DFT results

ZrPd5 [Cmmm] was studied in r2SCAN meta-GGA, where its shear modulus equals 71.0 GPa, its Young's modulus equals 188 GPa, its Poisson ratio equals 0.33, its density equals 11 g/cm³, its hydrostatic bulk modulus equals 180 GPa and its universal anisotropy index equals 0.50. Within r2SCAN meta-GGA, Sc5Pt4Zn [P4/mmm] is found to have a shear modulus of 49.3 GPa, a Young's modulus of 132 GPa, a Poisson ratio of 0.33, a density of 9.99 g/cm³, a hydrostatic bulk modulus of 131 GPa and a universal anisotropy index of 0.32. Within r2SCAN meta-GGA, Fe2RuIr6 [P-1] is found to have a shear modulus of 155 GPa, a Young's modulus of 398 GPa, a Poisson ratio of 0.28, a density of 18.4 g/cm³, a hydrostatic bulk modulus of 305 GPa and a universal anisotropy index of 0.08. TiNbVMo [F-43m] was studied in r2SCAN meta-GGA, where its shear modulus equals 58.1 GPa, its Young's modulus equals 156 GPa, its Poisson ratio equals 0.34, its density equals 7.36 g/cm³, its hydrostatic bulk modulus equals 165 GPa and its universal anisotropy index equals 0.33. W2IrB2 [P4/mbm] was studied in r2SCAN meta-GGA, where its shear modulus equals 212 GPa, its Young's modulus equals 532 GPa, its Poisson ratio equals 0.25, its density equals 17.1 g/cm³, its hydrostatic bulk modulus equals 357 GPa and its universal anisotropy index equals 0.11. P2Te [C2/m] was studied in r2SCAN+rVV10, where its shear modulus equals 15.3 GPa, its Young's modulus equals 39.5 GPa, its Poisson ratio equals 0.29, its density equals 4.39 g/cm³, its hydrostatic bulk modulus equals 24.7 GPa and its universal anisotropy index equals 5.7. Within r2SCAN meta-GGA, ZnPtIrO6 [P-31c] is found to have a shear modulus of 56.6 GPa, a Young's modulus of 151 GPa, a Poisson ratio of 0.33, a density of 9.18 g/cm³, a hydrostatic bulk modulus of 139 GPa and a universal anisotropy index of 1.2. Within r2SCAN meta-GGA, LaYMn2Si2 [P4mm] is found to have a shear modulus of 52.5 GPa, a Young's modulus of 127 GPa, a Poisson ratio of 0.21, a density of 5.25 g/cm³, a hydrostatic bulk modulus of 73.1 GPa and a universal anisotropy index of 0.34. Within r2SCAN+rVV10, AgP10 [P-1] is found to have a shear modulus of 15.6 GPa, a Young's modulus of 38.9 GPa, a Poisson ratio of 0.24, a density of 2.90 g/cm³, a hydrostatic bulk modulus of 17.9 GPa and a universal anisotropy index of 5.5. Within r2SCAN meta-GGA, Bi4FeS7 [C2/m] is found to have a shear modulus of 22.3 GPa, a Young's modulus of 55.9 GPa, a Poisson ratio of 0.26, a density of 6.31 g/cm³, a hydrostatic bulk modulus of 37.2 GPa and a universal anisotropy index of 1.5. Within r2SCAN+rVV10, BaAs [Immm] is found to have a shear modulus of 11.5 GPa, a Young's modulus of 31.1 GPa, a Poisson ratio of 0.35, a density of 4.69 g/cm³, a hydrostatic bulk modulus of 34.0 GPa and a universal anisotropy index of 2.0. La3Au2Sn2 [C2/m] was studied in r2SCAN meta-GGA, where its shear modulus equals 26.1 GPa, its Young's modulus equals 69.1 GPa, its Poisson ratio equals 0.33, its density equals 8.53 g/cm³, its hydrostatic bulk modulus equals 64.8 GPa and its universal anisotropy index equals 0.43. Within r2SCAN meta-GGA, Sc3HfC2Se2 [P3m1] is found to have a shear modulus of 97.8 GPa, a Young's modulus of 236 GPa, a Poisson ratio of 0.21, a density of 6.34 g/cm³, a hydrostatic bulk modulus of 134 GPa and a universal anisotropy index of 0.00. Within r2SCAN meta-GGA, Hf6MnAs2 [P-62m] is found to have a shear modulus of 71.0 GPa, a Young's modulus of 180 GPa, a Poisson ratio of 0.27, a density of 12.4 g/cm³, a hydrostatic bulk modulus of 129 GPa and a universal anisotropy index of 0.54. Within r2SCAN meta-GGA, K3ScSi2O7 [P63/mmc] is found to have a shear modulus of 59.3 GPa, a Young's modulus of 149 GPa, a Poisson ratio of 0.26, a density of 2.93 g/cm³, a hydrostatic bulk modulus of 102 GPa and a universal anisotropy index of 0.27. Hf3NiRh2Ga3 [P-62m] was studied in r2SCAN meta-GGA, where its shear modulus equals 71.8 GPa, its Young's modulus equals 189 GPa, its Poisson ratio equals 0.31, its density equals 11.6 g/cm³, its hydrostatic bulk modulus equals 166 GPa and its universal anisotropy index equals 0.83.